First-principles data

Task: estimate the PBEsol result for HgSTe4 (Pmmn, orthorhombic) (at p = 1.5 GPa).
Answer: average volume per atom 26.9 Å³ per atom

Q: What does PBEsol give for AgLi3H8N4 (I-4, tetragonal)?
A: The electron effective mass m* is 0.52 m_e.

Q: What does PBE+D3 give for Cd3SeTe2 (P3m1, trigonal) (remark: without LO-TO splitting)?
A: The highest phonon wavenumber at q = 0 (without LO–TO splitting) is 182 cm⁻¹.

Q: What does PBE+D3 give for Cd2Zn2PbGeO8 (Pmm2, orthorhombic) (remark: doubtful: the gap is so narrow that the bands may be crossed or inverted)?
A: The calculated smallest direct gap is 0.071 eV.

Task: estimate the HSE06@PBE result for Al3PAs2 (P3m1, trigonal) ((0001) plane strained biaxially by +1%).
Answer: calculated smallest direct gap 2.832 eV

Measurements on Ga2O3 (C2/m) find a formation enthalpy of -259.9 kcal/mol (298 K).
Task: estimate the LDA result for α-Ga2O3.
Answer: formation energy per atom -2.13 eV per atom

Task: estimate the MACE-MPA-0 (machine-learned potential) result for a sheet of FeBi2Se4 (+3% biaxial strain in its plane).
Answer: total energy per atom referenced to zero strain 11.35 meV atom⁻¹ and average in-plane stress (tensile positive) 2.920 N/m

Task: estimate the PBEsol result for Cd3TeO6 (P21/c) (+1% biaxial strain in the (001) plane).
Answer: average volume per atom 12.7 Å³ per atom

Task: estimate the PBE result for MnFe3 (C2/m, monoclinic) ((001) plane strained biaxially by +1%) (remark: doubtful).
Answer: net magnetic moment μ 0.81 μ_B/atom

Q: What does r²SCAN give for ordered W0.5Mo0.5O3 (Cmm2, orthorhombic) (+1.5% uniaxial deformation along [001])?
A: The lattice constant a is 10.67 Å, the cell length b is 10.69 Å, the unit-cell edge length c is 3.971 Å, the volumetric mass density is 5.510 g/cm3, the mean nearest-neighbour (NN) spacing is 1.773 Å and the minimum first-shell distance around Mo is 1.719 Å.

Q: What does PBEsol give for InGa2AlS6 (R3, rhombohedral)?
A: The hole effective mass (harmonic mean over directions) is 0.599 m_e.

Task: estimate the MACE-MPA-0 (machine-learned potential) result for LaScB2Se6 (R-3, rhombohedral).
Answer: average volume per atom 25.7 Å³ per atom

Q: What does r²SCAN give for ordered Sn0.2Si0.8C (P3m1, trigonal)?
A: The calculated smallest direct gap is 2.662 eV.

Q: What does rev-vdW-DF2 give for NbWSe4 (P-6m2, hexagonal)?
A: The DOS within ~0.2 eV of EF is 0.466 states/eV per atom.

Q: What does r2SCAN0 give for NiPS3 (C2/m) (+1.5% biaxial strain in the (001) plane, other dimensions held)?
A: The net magnetic moment μ is 0.00 μ_B/atom.

Task: estimate the PBEsol result for ZnSiN2 (R3m, rhombohedral).
Answer: hole effective mass (harmonic mean over directions) 0.560 m_e, GH 93.26 GPa, VRH-averaged elastic modulus E 239.6 GPa, second-order elastic constant C11 336.2 GPa and second-order elastic constant C12 121.8 GPa